Relaxed structures from a DFT study of the reaction Si3H8* → SiH3SiH2* + SiH3* on Si-terminated NbSi2(10-12) precovered with 9.1 Cl per nm²

They can include metastable forms and reference structures, such as a clean host or a free molecule. Learned potentials proposed many of the starting structures, and made any amorphous part.

A slab (Cl14Nb27Si60), relaxed in rev-vdW-DF2 with the first 45 atoms held:
101
Lattice="14.3393 0 0 -4.658 10.7008 0 0 0 25" pbc="T T F"
Si 10.837 1.617 6
Si 6.56 2.243 6.037
Si -0.275 5.184 6
Si 9.787 5.81 6.037
Si 2.952 8.751 6
Si -1.325 9.377 6.037
Si 13.782 0.504 6.487
Si 2.67 4.071 6.487
Si 5.897 7.638 6.487
Nb 8.364 0.541 6.881
Si 4.105 1.081 6.863
Nb 11.592 4.108 6.881
Si 7.332 4.648 6.863
Nb 0.479 7.674 6.881
Si 10.559 8.215 6.863
Nb 0.284 2.986 7.313
Nb 3.511 6.553 7.313
Nb 6.738 10.12 7.313
Nb 1.702 0.082 7.744
Nb 4.929 3.648 7.744
Nb 8.156 7.215 7.744
Si 9.119 3.031 7.763
Si -1.993 6.598 7.763
Si 1.234 10.165 7.763
Si 12.238 1.901 8.138
Si 1.126 5.468 8.138
Si 4.353 9.035 8.138
Si 6.803 2.023 8.588
Si 2.526 2.649 8.626
Si 10.03 5.59 8.588
Si 5.753 6.216 8.626
Si -1.082 9.157 8.588
Si 8.981 9.783 8.626
Si 9.748 0.911 9.076
Si -1.364 4.478 9.076
Si 1.863 8.045 9.076
Nb 4.331 0.947 9.47
Si 0.071 1.487 9.451
Nb 7.558 4.514 9.47
Si 3.298 5.054 9.451
Nb 10.785 8.081 9.47
Si 6.525 8.621 9.451
Nb 10.589 3.393 9.901
Nb -0.523 6.96 9.901
Nb 2.704 10.526 9.901
Nb 12.017 0.485 10.329
Nb 0.889 4.063 10.321
Si 8.309 7.024 10.324
Nb 4.122 7.625 10.336
Si -2.811 10.569 10.332
Si 5.106 3.468 10.356
Si 8.203 2.275 10.709
Si 11.413 5.879 10.67
Si 0.303 9.447 10.662
Si 2.706 2.425 11.184
Si 12.84 3.095 11.208
Si 1.746 6.676 11.239
Si 5.95 5.995 11.264
Si 9.199 9.558 11.265
Si 4.958 10.238 11.254
Si 5.707 1.334 11.682
Si 8.883 4.953 11.735
Si -2.228 8.476 11.765
Nb 0.309 1.381 11.972
Nb 3.53 4.932 11.97
Si -0.825 5.454 12.041
Nb 6.768 8.504 11.968
Si 10.411 1.845 12.109
Si 2.492 8.973 12.053
Nb 3.375 0.207 12.384
Nb 9.832 7.309 12.437
Nb 6.553 3.716 12.605
Nb 11.206 4.471 12.829
Nb 0.029 8.003 12.795
Si 12.383 0.659 12.879
Nb 7.938 0.902 12.917
Si 1.224 4.488 12.884
Si 4.129 2.734 13.102
Si 4.534 8.591 13.13
Si 7.456 6.45 13.257
Si -3.61 9.908 13.262
Si 8.95 3.216 13.396
Si 1.048 10.239 13.455
Si -2.101 6.796 13.63
Si 12.62 2.703 14.065
Cl 0.639 2.725 14.236
Cl 7.333 9.752 14.217
Si 1.277 6.389 14.339
Cl 3.54 6.21 14.351
Cl 3.404 1.499 14.753
Cl 6.545 2.142 14.759
Cl 6.448 5.239 14.757
Cl 9.003 7.15 14.877
Cl 9.86 4.04 15.144
Cl 9.22 0.521 15.318
Si 4.253 9.114 15.419
Cl -3.664 9.886 15.371
Cl 12.482 2 16.051
Cl 0.89 5.608 16.245
Cl 2.393 8.97 16.322
Cl 5.598 8.335 16.771
